{"compound": "TiVGe2Si2", "space_group": "No. 22", "method": "r2SCAN+rVV10", "remark": "doubtful: it includes the strain energy of another functional's geometry", "formation energy [eV atom⁻¹]": -0.4}
{"compound": "TaNb3Se8", "space_group": "P2/m", "method": "DFT-PBE", "remark": "doubtful: it includes the strain energy of another functional's geometry", "formation energy [eV atom⁻¹]": -0.8}
{"compound": "LaScFe2O6", "space_group": "No. 155", "method": "DFT-PBEsol", "formation energy [eV atom⁻¹]": -2.4}
{"compound": "La4PdZnO8", "space_group": "No. 12", "method": "DFT-PBE", "formation energy [eV atom⁻¹]": -2.6}
{"compound": "CdZnSnO4", "space_group": "No. 51", "method": "RPBE", "remark": "doubtful: it includes the strain energy of another functional's geometry", "formation energy [eV atom⁻¹]": -1.3}
{"compound": "RbLiTa2O6", "space_group": "No. 160", "method": "SevenNet-l3i5 (machine-learned potential)", "formation energy [eV atom⁻¹]": -2.6}
{"compound": "B2NAs", "space_group": "No. 115", "method": "DFT-r2SCAN", "formation energy [eV atom⁻¹]": 0.0}
{"compound": "AgSb2", "space_group": "No. 14", "method": "rSCAN", "remark": "doubtful: it includes the strain energy of another functional's geometry", "formation energy [eV atom⁻¹]": 0.1}
{"compound": "YNi2Ga3", "space_group": "No. 191", "method": "DFT-PBE", "formation energy [eV atom⁻¹]": -0.5}
{"compound": "ScP2S4I", "space_group": "P4/mmm", "method": "DFT-PBEsol", "formation energy [eV atom⁻¹]": -0.5}
{"compound": "Pt4AgAuIn2", "space_group": "No. 123", "method": "PET-OMat-S (machine-learned potential)", "formation energy [eV atom⁻¹]": -0.3}
{"compound": "TiMo", "space_group": "No. 166", "method": "DFT-r2SCAN", "formation energy [eV atom⁻¹]": 0.2}
{"compound": "Hf5CN4", "space_group": "No. 166", "method": "DFT (LDA)", "formation energy [eV atom⁻¹]": -2.0}
{"compound": "PbAuOF", "space_group": "No. 129", "method": "SevenNet-l3i5 (machine-learned potential)", "formation energy [eV atom⁻¹]": -0.8}
{"compound": "Mg2TiSiO6", "space_group": "No. 148", "system": "ordering with R-3 symmetry, 0% of pairs unlike", "method": "DFT-r2SCAN", "formation energy [eV atom⁻¹]": -3.1}
{"compound": "GeBiIn3Te7", "space_group": "No. 156", "method": "r2SCAN+rVV10", "remark": "doubtful: it includes the strain energy of another functional's geometry", "formation energy [eV atom⁻¹]": -0.3}
{"compound": "ScBN2", "space_group": "No. 156", "method": "DFT-r2SCAN", "remark": "doubtful: it includes the strain energy of another functional's geometry", "formation energy [eV atom⁻¹]": -0.8}
{"compound": "ReGe2", "space_group": "No. 12", "method": "DFT-PBE", "formation energy [eV atom⁻¹]": 0.0, "measured": "ReGe2 (phase not stated): formation enthalpy -8.37 kJ/mol (vapor-tension measurements)"}
{"compound": "VTi2NbSi8", "space_group": "No. 38", "method": "DFT-PBEsol", "formation energy [eV atom⁻¹]": -0.5}
{"compound": "SnSi4C3Ge2", "space_group": "No. 156", "method": "DFT-r2SCAN", "formation energy [eV atom⁻¹]": 0.1}
{"compound": "B2NP", "space_group": "No. 156", "method": "DFT-PBEsol", "formation energy [eV atom⁻¹]": -0.3}
{"compound": "HfVN2", "space_group": "No. 187", "method": "DFT-PBE", "remark": "doubtful: it includes the strain energy of another functional's geometry", "formation energy [eV atom⁻¹]": -1.2}
{"compound": "PAsO4", "space_group": "No. 63", "method": "r2SCAN+D3(BJ)-ATM", "formation energy [eV atom⁻¹]": -1.7}
{"compound": "AlB3N4", "space_group": "No. 25", "method": "DFT (LDA)", "formation energy [eV atom⁻¹]": -1.2}
{"compound": "Y6FeNi", "space_group": "No. 26", "method": "DFT-PBE", "formation energy [eV atom⁻¹]": -0.1}
{"compound": "NbZrCN", "space_group": "No. 160", "method": "PET-OMAD-S (machine-learned potential)", "formation energy [eV atom⁻¹]": -1.2}
{"compound": "MgHgTe10", "space_group": "No. 12", "method": "SCAN", "remark": "doubtful: it includes the strain energy of another functional's geometry", "formation energy [eV atom⁻¹]": 0.0}
{"compound": "MoSnTe4", "space_group": "No. 156", "method": "LAK", "remark": "doubtful: it includes the strain energy of another functional's geometry", "formation energy [eV atom⁻¹]": 0.1}
{"compound": "AlGaAsN", "space_group": "No. 24", "method": "DFT-PBEsol", "formation energy [eV atom⁻¹]": -0.5}
{"compound": "InBN2", "space_group": "No. 115", "method": "DFT (LDA)", "formation energy [eV atom⁻¹]": -0.3}
{"compound": "HfTi7Si8", "space_group": "No. 8", "method": "PET-OMat-S (machine-learned potential)", "formation energy [eV atom⁻¹]": -0.8}
{"compound": "CoPd2Au2Cu", "space_group": "No. 6", "method": "DFT-PBEsol", "remark": "doubtful: it includes the strain energy of another functional's geometry", "formation energy [eV atom⁻¹]": 0.1}